Ga1 In1 O3 [R3c], -0.8% isotropic strain within the (0001) plane / PBEsol / elastic strain energy: 1.704 meV per atom / average in-plane stress (tensile positive): -3.202 GPa